Calculated properties

M06-HF run on molybdenum oxytetrachloride (I4, #79) finished: calculated band gap = 8.01 eV
HSE06 run on SnRuCa, (100)-oriented film, about 9 Å thick (on the ordered crystal's own axes) finished: calculated band gap = 0.00 eV